TASK gives a Si₂Ge≡Si• centre near the HfO₂/SiO₂/Si₀.₅Ge₀.₅(001) interface, Si₀.₅Ge₀.₅ pseudomorphically strained to Si (0.6 Å into the Si₀.₅Ge₀.₅ from interface 1, its upper (001) face against SiO₂) (remark: one site in one model; the same calculation in HSE06 failed its lab check on Si and SiC) an E(0/-1) − E_V, with E_V of Si₀.₅Ge₀.₅ of 0.07 eV.

HISS predicts that interstitial H near the SiO₂/Si₀.₅Ge₀.₅(001) interface, with Si₀.₅Ge₀.₅ strained to match Si (amorphous SiO₂ layer, 5.6 Å away from interface 1, bonded to 1 oxygen when the charge is +1 and to 1 silicon when it is -1) (remark: one site in one model; a metastable level in HSE06; its depth differs with its charge; the same calculation in HSE06 missed its lab check) has an E(0/-1) − E_V, with E_V of Si₀.₅Ge₀.₅ of 0.13 eV.

TASK predicts that H_i near the interface of Si₀.₅Ge₀.₅ pseudomorphically grown on Si(001) (0.0 Å into the Si from interface 1, bonded to 1 Ge + 1 Si at charge +1, bonded to 1 Si at charge -1) (remark: one site in one model; one charge is only metastable; the same calculation in HSE06 missed its lab check) has an E(0/-1) − E_V, with E_V of Si₀.₅Ge₀.₅ of -0.05 eV.